{"formula": "Al3NAs2", "sg": "P-3m1", "xc": "rVV10", "DOS near E_F (about ±0.2 eV) [states/eV per atom]": 0.295}